- BaIrSiO₆ (space group P312, trigonal): optB86b-vdW N(E) within ~0.2 eV of E_F 0.648 states/eV per atom, degree of spin polarisation around E_F 28.37 %, largest atomic spin magnetic moment 0.770 μ_B
- Ti₂Ru₃Al (space group P4/mmm, tetragonal), (001) plane strained biaxially by +3.6%: LDA N(E) within ~0.2 eV of E_F 0.490 states/eV per atom
- Ag₃CuIn₂ (space group Pm, monoclinic), [001]–[010] shear strain: +2.25%: LDA N(E) within ~0.2 eV of E_F 0.258 states/eV per atom, energy relative to the unstrained structure 1.145 meV/atom, tangential stress 0.834 GPa
- PtNi₃Al₄ (space group Im3̄m, cubic): LAK N(E) within ~0.2 eV of E_F 0.406 states/eV per atom
- NbPtAl₂ (space group P4/mmm, tetragonal), -0.75% axial strain in the [001] direction: MN15-L N(E) within ~0.2 eV of E_F 0.425 states/eV per atom, avg. Fermi velocity v_F 4.758 10⁵ m/s
- Ga2C (space group P63/mmc): PBEsol N(E) within ~0.2 eV of E_F 0.097 states/eV per atom, intraband plasma frequency ω_p (isotropic average) 2.475 eV, ħω_p,ab 1.814 eV, ω_p ∥ c 3.435 eV, direction-averaged ρλ 47.81 10⁻¹⁶ Ω m², ρ_0λ within the basal plane 79.98 10⁻¹⁶ Ω m²
- MgCdTe₂ (space group P4/mmm, tetragonal): r2SCAN N(E) within ~0.2 eV of E_F 0.292 states/eV per atom, avg. Fermi velocity v_F 3.539 10⁵ m/s
- TaNbSi₃C₅ (space group P3m1, trigonal), at p = 1.5 GPa: HSE06 (remark: doubtful: the average over energy may be far from the value at the Fermi level itself, and can even change the other way) N(E) within ~0.2 eV of E_F 0.255 states/eV per atom
- CuSnAsTe (space group R3m, rhombohedral): TM N(E) within ~0.2 eV of E_F 0.196 states/eV per atom, avg. Fermi velocity v_F 4.534 10⁵ m/s
- LiRu (space group P6̄m2, hexagonal): PBEsol N(E) within ~0.2 eV of E_F 0.859 states/eV per atom, avg. Fermi velocity v_F 5.187 10⁵ m/s, intraband plasma frequency ω_p (isotropic average) 7.973 eV, ħω_p,ab 9.756 eV, ω_p ∥ c 0.578 eV, direction-averaged ρλ 5.404 10⁻¹⁶ Ω m²
- FePt₄ (space group I4/m, tetragonal): PBEsol N(E) within ~0.2 eV of E_F 1.293 states/eV per atom, degree of spin polarisation around E_F -12.45 %, G_H 86.70 GPa, Hill-averaged Young's modulus 234.1 GPa, second-order elastic constant C11 360.2 GPa, second-order elastic constant C12 196.3 GPa
- V2W2CN (space group I-4m2): TPSS N(E) within ~0.2 eV of E_F 0.465 states/eV per atom
- SnGe (space group Cm, monoclinic), lattice fixed to that of AlGe: PBEsol N(E) within ~0.2 eV of E_F 0.447 states/eV per atom, avg. Fermi velocity v_F 11.03 10⁵ m/s
- V₃Ge₂Sn (space group Imm2, orthorhombic): PBEsol (remark: doubtful: it relaxed to a cell whose proportions differ from the given one's by over 8%) N(E) within ~0.2 eV of E_F 1.013 states/eV per atom, degree of spin polarisation around E_F 7.16 %, largest atomic spin magnetic moment 1.001 μ_B
- RhTeS₂ (space group C2/m, monoclinic), (001) plane strained biaxially by +0.8%: r2SCAN N(E) within ~0.2 eV of E_F 0.298 states/eV per atom, avg. Fermi velocity v_F 6.092 10⁵ m/s, energy relative to the unstrained structure 1.532 meV/atom, average in-plane stress (tensile positive) 1.391 GPa
- Ba2TiMnSe6 (space group P-3m1), +2.25% biaxial strain in the (0001) plane: SCAN (remark: not the ground state) N(E) within ~0.2 eV of E_F 0.176 states/eV per atom, degree of spin polarisation around E_F 20.49 %, largest atomic spin magnetic moment 3.243 μ_B
- B2 VRu, (111) plane strained biaxially by -1%: PBEsol N(E) within ~0.2 eV of E_F 1.560 states/eV per atom, avg. Fermi velocity v_F 3.097 10⁵ m/s, energy relative to the unstrained structure 3.466 meV/atom, average in-plane stress (tensile positive) -4.400 GPa
- Co₃Ni₂ (space group C2/m, monoclinic): LDA N(E) within ~0.2 eV of E_F 1.072 states/eV per atom, degree of spin polarisation around E_F -68.90 %, largest atomic spin magnetic moment 1.601 μ_B
- Y₄C₂SbP (space group P6̄m2, hexagonal): HSE06 N(E) within ~0.2 eV of E_F 0.248 states/eV per atom
- EuScZn₄ (space group Pmmm, orthorhombic): SOGGA11 N(E) within ~0.2 eV of E_F 1.301 states/eV per atom, degree of spin polarisation around E_F 49.28 %, largest atomic spin magnetic moment 6.477 μ_B
- IrAgCuAl (space group F4̄3m, cubic): r2SCAN N(E) within ~0.2 eV of E_F 0.337 states/eV per atom, avg. Fermi velocity v_F 7.840 10⁵ m/s
- Cu₃Ag (space group I4/mmm, tetragonal): PBEsol N(E) within ~0.2 eV of E_F 0.290 states/eV per atom, avg. Fermi velocity v_F 10.94 10⁵ m/s, intraband plasma frequency ω_p (isotropic average) 8.808 eV, ħω_p,ab 8.703 eV, ω_p ∥ c 9.015 eV, direction-averaged ρλ 7.259 10⁻¹⁶ Ω m²
- Ga2Al2N3As (space group P3m1): PBEsol N(E) within ~0.2 eV of E_F 0.138 states/eV per atom
- Mg₃RhGa₂ (space group Immm, orthorhombic): HSEsol (remark: doubtful: it relaxed to a cell whose proportions differ from the given one's by over 8%) N(E) within ~0.2 eV of E_F 0.338 states/eV per atom
- SrPtAl₂ (space group R3̄m, rhombohedral): BEEF-vdW N(E) within ~0.2 eV of E_F 0.766 states/eV per atom, avg. Fermi velocity v_F 4.066 10⁵ m/s
- TaW₂ (space group Cmcm, orthorhombic): HSE06 N(E) within ~0.2 eV of E_F 0.369 states/eV per atom
- LaCuGe (space group P6̄m2, hexagonal): mBEEF N(E) within ~0.2 eV of E_F 0.585 states/eV per atom, avg. Fermi velocity v_F 2.447 10⁵ m/s
- TaWSSe₃ (space group P3m1, trigonal): r2SCAN+SOC N(E) within ~0.2 eV of E_F 0.401 states/eV per atom
- Sr₂TiGaN (space group P4/mmm, tetragonal): r2SCAN+SOC N(E) within ~0.2 eV of E_F 0.317 states/eV per atom, largest atomic spin magnetic moment 0.943 μ_B, largest magnitude of the atomic orbital moment μ_L 0.025 μ_B
- Zr₂Ge (space group I4/mcm, tetragonal): PBEsol N(E) within ~0.2 eV of E_F 0.502 states/eV per atom
- CaLaZn3In (space group P3m1), on the lattice of BaLaZn3In: r2SCAN N(E) within ~0.2 eV of E_F 0.694 states/eV per atom
- La₂Pd₂PBiO₂ (space group P4mm, tetragonal), at p = 5 GPa: OFR2 N(E) within ~0.2 eV of E_F 0.452 states/eV per atom